Calculated properties

[DD-PBE0 on HSE06 geometries] germanium (Ge), indium–vacancy pair, at the measured lattice, charge -2, spin 1/2, about C2h symmetry, nucleus: Ge with 3 Ge at 2.46 to 2.49 Å and 1 In at 2.83 Å, 3.74 Å from the atom with the most spin, mean of 2 alike (remark: probably depends on the cell's size; sensitive to the k-mesh; rough, as it's sensitive to the k-mesh; the isotropic part lacks core polarization): isotropic ⁷³Ge hyperfine coupling a = 4.56 MHz, axial ⁷³Ge hyperfine coupling b (A∥ = a + 2b) = 0.10 MHz